DFT results

formula & space group & case & method & remark & 295 K resistivity of a 5 nm-thick film [μΩ·cm] & 295 K resistivity of a 10 nm-thick film [μΩ·cm] & 295 K resistivity of a 20 nm-thick film [μΩ·cm] \\
\hline
AuGaLi$_{2}$ & F$\bar{4}$3m, #216 & (111) top surface, current along [10-1], single crystal with fully diffuse surfaces & r²SCAN + a Boltzmann size-effect model & not checked against measurements; its bulk resistivity comes from a calculation that missed its lab check & 17.1 & 12.8 & 10.5 \\
CaCu5-type Cu$_{5}$Sr & - & (11-20) top surface, current in that plane and perpendicular to [0001], single crystal with fully diffuse surfaces & r²SCAN + a Boltzmann size-effect model & not checked against measurements; its bulk resistivity comes from a calculation that missed its lab check & 31.7 & 22.7 & 17.9 \\